AlNi$_{5}$Re in #123 by TM -> mean density of states in a window of roughly ±0.4 eV centred on E$_{F}$ 0.896 states/eV per atom